First-principles data

At the LDA level, VSTe (P3m1) shows a net magnetic moment μ of 0.29 μB/atom.
At the PBE level, HfTaFe4 (P63mc) (under biaxial strain of +0.75% in the (0001) plane) shows a net magnetic moment μ of 0.96 μB/atom.